compound & space group & system & theory & remark & result \\
\hline
MnCoPtAl & F-43m & - & SevenNet-l3i5 (machine-learned potential) & - & arithmetic mean of the Voigt and Reuss shear moduli 23.38 GPa; VRH-averaged elastic modulus E 67.12 GPa; second-order elastic constant C11 178.7 GPa; second-order elastic constant C12 170.1 GPa; second-order elastic constant C44 58.79 GPa; ν_VRH 0.435 \\
Ba2GeTe3 & P-3m1 & at the lattice parameters of Ba2SnTe3 & LDA & - & arithmetic mean of the Voigt and Reuss shear moduli 20.36 GPa; VRH-averaged elastic modulus E 51.30 GPa; second-order elastic constant C11 59.42 GPa; second-order elastic constant C12 16.01 GPa; second-order elastic constant C13 28.35 GPa \\
CaPbTi2O6 & P4mm & - & GGA-PBEsol & - & arithmetic mean of the Voigt and Reuss shear moduli 49.46 GPa; VRH-averaged elastic modulus E 126.8 GPa; second-order elastic constant C11 275.2 GPa; second-order elastic constant C12 101.5 GPa; second-order elastic constant C13 80.77 GPa \\
MgGdPd4In2 & R-3m & - & MACE-MPA-0 (machine-learned potential) & - & arithmetic mean of the Voigt and Reuss shear moduli 23.75 GPa; VRH-averaged elastic modulus E 65.86 GPa; second-order elastic constant C11 149.2 GPa; second-order elastic constant C12 75.43 GPa; second-order elastic constant C13 71.12 GPa; second-order elastic constant C33 137.4 GPa \\
YCoAl2 & Cmcm & - & PET-OMat-S (machine-learned potential) & - & arithmetic mean of the Voigt and Reuss shear moduli 42.82 GPa; VRH-averaged elastic modulus E 110.3 GPa; ν_VRH 0.288; longitudinal sound velocity vl (polycrystalline) 5.512 km/s; S-wave velocity of the polycrystalline material 3.010 km/s; Debye temperature (elastic) 383.3 K \\
HfV2N3 & P2_1/m & at the lattice parameters of HfTi2N3 & MACE-MPA-0 (machine-learned potential) & - & arithmetic mean of the Voigt and Reuss shear moduli 61.47 GPa; VRH-averaged elastic modulus E 162.4 GPa; ν_VRH 0.321; longitudinal sound velocity vl (polycrystalline) 5.201 km/s; S-wave velocity of the polycrystalline material 2.670 km/s; Debye temperature (elastic) 408.6 K \\
BeSe & P-3m1 & - & LDA & - & arithmetic mean of the Voigt and Reuss shear moduli 21.14 GPa; VRH-averaged elastic modulus E 53.22 GPa; second-order elastic constant C11 144.5 GPa; second-order elastic constant C12 38.93 GPa; second-order elastic constant C13 5.15 GPa \\
TiMoPt4Ag2 & P-4m2 & - & SevenNet-0 (machine-learned potential) & - & arithmetic mean of the Voigt and Reuss shear moduli 58.35 GPa; VRH-averaged elastic modulus E 160.5 GPa; second-order elastic constant C11 283.0 GPa; second-order elastic constant C12 207.8 GPa; second-order elastic constant C13 180.2 GPa; second-order elastic constant C33 245.5 GPa \\
IrIn2 & Fm-3m & - & MACE-MPA-0 (machine-learned potential) & - & arithmetic mean of the Voigt and Reuss shear moduli 21.17 GPa; VRH-averaged elastic modulus E 59.11 GPa; second-order elastic constant C11 123.6 GPa; second-order elastic constant C12 80.27 GPa; second-order elastic constant C44 20.84 GPa; ν_VRH 0.396 \\
MnCo2Ni & P4/mmm & - & PET-OMat-S (machine-learned potential) & - & arithmetic mean of the Voigt and Reuss shear moduli 71.96 GPa; VRH-averaged elastic modulus E 177.7 GPa; second-order elastic constant C11 198.9 GPa; second-order elastic constant C12 137.7 GPa; second-order elastic constant C13 82.21 GPa; second-order elastic constant C33 105.1 GPa \\
Na2ZnBr2I2 & P1 & - & PET-MAD-S 1.6 (machine-learned potential) & doubtful: it relaxed to a cell whose proportions differ from the given one's by over 8% & arithmetic mean of the Voigt and Reuss shear moduli 2.39 GPa; VRH-averaged elastic modulus E 6.59 GPa; ν_VRH 0.378; longitudinal sound velocity vl (polycrystalline) 1.894 km/s; S-wave velocity of the polycrystalline material 0.839 km/s; Debye temperature (elastic) 84.84 K \\
Xe & P6_3/mmc & at a pressure of 1.5 GPa & BEEF-vdW & - & arithmetic mean of the Voigt and Reuss shear moduli 3.57 GPa; VRH-averaged elastic modulus E 9.52 GPa; second-order elastic constant C11 14.64 GPa; second-order elastic constant C12 8.06 GPa; second-order elastic constant C13 5.65 GPa \\
ordered Mg0.375Hg0.625S & R3m & - & MACE-MPA-0 (machine-learned potential) & - & arithmetic mean of the Voigt and Reuss shear moduli 16.16 GPa; VRH-averaged elastic modulus E 43.88 GPa; second-order elastic constant C11 80.53 GPa; second-order elastic constant C12 41.25 GPa; second-order elastic constant C13 34.31 GPa; second-order elastic constant C33 82.35 GPa \\
ordered In0.5Ga0.5As0.25Sb0.75 & R-3m & - & GGA-PBEsol & - & arithmetic mean of the Voigt and Reuss shear moduli 22.82 GPa; VRH-averaged elastic modulus E 61.04 GPa; second-order elastic constant C11 92.87 GPa; second-order elastic constant C12 39.11 GPa; second-order elastic constant C13 54.91 GPa; second-order elastic constant C33 79.81 GPa \\
TaIr3Ga2 & P4/mmm & at a pressure of 5 GPa & SevenNet-l3i5 (machine-learned potential) & - & arithmetic mean of the Voigt and Reuss shear moduli 33.80 GPa; VRH-averaged elastic modulus E 96.76 GPa; second-order elastic constant C11 324.6 GPa; second-order elastic constant C12 185.0 GPa; second-order elastic constant C13 196.3 GPa; second-order elastic constant C33 309.9 GPa \\
RuAs4 & C2221 & - & GGA-PBEsol & - & arithmetic mean of the Voigt and Reuss shear moduli 74.94 GPa; VRH-averaged elastic modulus E 187.0 GPa; ν_VRH 0.248; longitudinal sound velocity vl (polycrystalline) 5.589 km/s; S-wave velocity of the polycrystalline material 3.237 km/s \\
Sc2Ir3Pb2 & R3m & - & MACE-MPA-0 (machine-learned potential) & - & arithmetic mean of the Voigt and Reuss shear moduli 47.34 GPa; VRH-averaged elastic modulus E 126.3 GPa; second-order elastic constant C11 199.0 GPa; second-order elastic constant C12 108.7 GPa; second-order elastic constant C13 81.74 GPa; second-order elastic constant C33 198.1 GPa \\
Ti3Zr3VBi2 & P-62m & - & PET-OMat-S (machine-learned potential) & - & arithmetic mean of the Voigt and Reuss shear moduli 38.68 GPa; VRH-averaged elastic modulus E 101.8 GPa; second-order elastic constant C11 138.2 GPa; second-order elastic constant C12 72.11 GPa; second-order elastic constant C13 77.40 GPa; second-order elastic constant C33 107.8 GPa \\
Ta2Mn2FeAl & Cmcm & - & PET-OMat-S (machine-learned potential) & - & arithmetic mean of the Voigt and Reuss shear moduli 80.04 GPa; VRH-averaged elastic modulus E 209.7 GPa; ν_VRH 0.310; longitudinal sound velocity vl (polycrystalline) 5.083 km/s; S-wave velocity of the polycrystalline material 2.666 km/s; Debye temperature (elastic) 371.6 K \\
FePt3Ni4 & Immm & - & EAM (force field) & - & arithmetic mean of the Voigt and Reuss shear moduli 55.73 GPa; VRH-averaged elastic modulus E 153.1 GPa; ν_VRH 0.374; longitudinal sound velocity vl (polycrystalline) 4.286 km/s; S-wave velocity of the polycrystalline material 1.925 km/s; Debye temperature (elastic) 281.7 K \\
InSeO3H & P-1 & - & SevenNet-0 (machine-learned potential) & - & arithmetic mean of the Voigt and Reuss shear moduli 19.56 GPa; VRH-averaged elastic modulus E 48.86 GPa; ν_VRH 0.249; longitudinal sound velocity vl (polycrystalline) 3.554 km/s; S-wave velocity of the polycrystalline material 2.054 km/s; Debye temperature (elastic) 278.4 K \\
MgPbSeTe & Pmm2 & - & PET-MAD-S 1.6 (machine-learned potential) & - & arithmetic mean of the Voigt and Reuss shear moduli 17.45 GPa; VRH-averaged elastic modulus E 44.44 GPa; ν_VRH 0.274; longitudinal sound velocity vl (polycrystalline) 3.089 km/s; S-wave velocity of the polycrystalline material 1.725 km/s; Debye temperature (elastic) 182.0 K \\
Mn2FeSn & P4/mmm & - & MACE-MPA-0 (machine-learned potential) & - & arithmetic mean of the Voigt and Reuss shear moduli 56.33 GPa; VRH-averaged elastic modulus E 143.3 GPa; second-order elastic constant C11 145.0 GPa; second-order elastic constant C12 81.95 GPa; second-order elastic constant C13 85.40 GPa; second-order elastic constant C33 146.7 GPa \\
Be2CdZn2Se5 & I-4m2 & - & PET-OMat-S (machine-learned potential) & - & arithmetic mean of the Voigt and Reuss shear moduli 29.24 GPa; VRH-averaged elastic modulus E 75.29 GPa; second-order elastic constant C11 102.2 GPa; second-order elastic constant C12 25.50 GPa; second-order elastic constant C13 46.37 GPa; second-order elastic constant C33 91.55 GPa \\